* Zn2AlO2N (Cmc21): HSE theoretical least direct gap 3.34 eV
* Tl2SnCl4F2 (I4/mmm): HSE06+D3 theoretical least direct gap 4.86 eV, theoretical band gap with spin-orbit coupling 4.65 eV, density 4.86 g/cm³, energy above competing phases 31 meV/atom
* Ca2RuO4 (Pbca): HSE theoretical least direct gap 2.08 eV
* Rb2Pb2O3 (I213): HSE theoretical least direct gap 2.51 eV